With PBEsol at r2SCAN's lattice, we obtain for F on O's site next to La on Hf's site in HfSiO4 (I41/amd) (charge 0, Cs symmetry) a bond length F-Si (at the defect) of 1.654 Å.